Simulation summary

Task: estimate the ωB97X-D3(BJ) result for the exchange reaction IrF₆(g) + Al(N(CH₃)₂)3(g) → Ir(N(CH₃)₂)F₅(g) + Al(N(CH₃)₂)2F(g).
Answer: length of the newly formed Al–F bond in the second product 1.66 Å, Mayer bond order of the second product's new aluminum–fluorine bond 1.05 and q(Al) (Hirshfeld, second product) 0.64 e

Q: What does ωB97X-D3(BJ) give for the pre-reactive complex for gas-phase ligand exchange between NbH₂F₃ and AlH₃ to form NbH₃F₂ and AlH₂F (calculated as a singlet)?
A: The r(Al–F) for the bond made in the reaction is 3.27 Å and the Mayer bond order of the Al–F bond formed in the reaction is 0.00.